First-principles data

* CuAu-ordered Ga<sub>2</sub>PAs (P-4m2, No. 115): PBEsol lattice constant a 3.921 Å, lattice constant c 5.552 Å
* S3 Te1 Ti4 (P-6m2, No. 187): r²SCAN lattice constant a 3.369 Å, lattice constant c 13.30 Å
* Ba2 Mn1 Mo1 O6 (I4/mmm, No. 139): PBE lattice constant a 5.831 Å, lattice constant c 8.247 Å
* Ge3 Si5 Sn2 (R3m, No. 160), manganese replacing silicon (site 2 of 5), 6.67% Mn substitution: PBE lattice constant a 4.104 Å, lattice constant c 49.93 Å, mean distance from the doped site to its 4 nearest neighbours 2.453 Å, change in volume per atom 0.096 %
* As1 K4 P1 Zn1 (R3m, No. 160): r²SCAN lattice constant a 5.684 Å, lattice constant c 26.48 Å
* Al1 Ga1 In1 N3 (P3m1, No. 156), carbon replacing nitrogen (next to 1 Al and 3 Ga), 16.7% C substitution: PBEsol lattice constant a 3.264 Å, lattice constant c 16.40 Å, mean distance from the doped site to its 4 nearest neighbours 2.029 Å, change in volume per atom 1.843 %
* C1 N2 Ta3 (Cm, No. 8), titanium replacing tantalum (6-fold site), substitution level 1/18: PBE lattice constant a 5.203 Å, lattice constant b 9.219 Å, lattice constant c 2.931 Å, mean distance from the doped site to its 6 nearest neighbours 2.179 Å, change in volume per atom -0.408 %
* Ge1 Pt2 Si1 (Pmn2<sub>1</sub>, No. 31): r²SCAN lattice constant a 3.634 Å, lattice constant b 5.742 Å, lattice constant c 6.040 Å
* Ga1 Se1, bromine replacing selenium in a sheet, substitution level 1/18: PBE lattice constant a 3.852 Å, height between the outermost atoms 4.827 Å, mean distance from the doped site to its 3 nearest neighbours 2.689 Å, change in area per atom 1.843 %
* Cd2 Mg1 S1 Te2 (I-4m2, No. 119): PBE lattice constant a 4.498 Å, lattice constant c 18.96 Å
* Al2 Ga3 In1 P6 (Pmm2, No. 25), zinc replacing aluminum, substitution level 1/4: PBEsol lattice constant a 3.881 Å, lattice constant b 11.62 Å, lattice constant c 5.560 Å, mean distance from the doped site to its 4 nearest neighbours 2.345 Å, change in volume per atom -0.614 %
* C1 N5 Ti6 (P2/m, No. 10): r²SCAN lattice constant a 5.213 Å, lattice constant b 3.009 Å, lattice constant c 7.365 Å, β of the conventional cell 90.03 °